{"compound": "AuAg₂Pd intermetallic", "space_group": "P-6m2", "system": "in the unit cell of AuAg₂In", "method": "DFT-LDA", "calculated bandgap [eV]": 0.00}